According to r2SCAN, AlIn (space group P4/mmm) (remark: doubtful: the cell and its end members may not have kept one structure) has a ΔE_mix vs. Fm-3m Al and Fm-3m In of 204.1 meV per atom.